Simulation summary

At the RPBE level, an O vacancy near the interface of SiO2 on the ±c polar faces of 4H-SiC (1.2 Å into the amorphous SiO2 from interface 2, the C face, (000-1), of 4H-SiC against SiO2, total charge 0, reaction: Si-Si + H2O → Si-OH + H-Si) (remark: one path at one site in one model; the top is that of the reactants' approach, before the bond breaks; the bond breaks after this top; not checked against measurements) shows an energy of the transition state relative to the neutral site alone and H2O in the gas of 0.07 eV.